compound & case & functional & remark & Fermi level position above the In$_{0.5}$Ga$_{0.5}$As VBM where the stable charge state changes between -1 and -3 [eV] \\
\hline
V_As near the Al$_{2}$O$_{3}$/As-terminated In$_{0.5}$Ga$_{0.5}$As(001) interface & interface 1, upper (001) surface of In$_{0.5}$Ga$_{0.5}$As, As-terminated, adjoining Al$_{2}$O$_{3}$: site 6.8 Å within In$_{0.5}$Ga$_{0.5}$As, bonded to 2 Ga + 2 In & TASK & one site in one model; one charge is only metastable; the defect moves or rebonds away from this site; not converged with the cell's size; the same calculation in HSE06 missed its lab check & 0.84 \\